When a single Cl atom inserted into amorphous Ru₃₇Ta₃₇N₂₆ (averaged over cells) is calculated with r2SCAN meta-GGA (remark: not checked against measurements; an unconverged hop may be higher; leaves out a cell with no converged saddle; a learned potential made the glass), the quantum zero-point correction to the permeation activation energy from molecular Cl₂ gas is 0.03 eV.
When a single O atom inserted into amorphous Ru₇₂B₂₈ (averaged over cells) is calculated with r2SCAN meta-GGA (remark: not checked against measurements; an unconverged hop may be higher; leaves out a cell with no converged saddle; a learned potential made the glass), the zero-point correction to the activation energy of permeation (from triplet O2 gas) is 0.02 eV.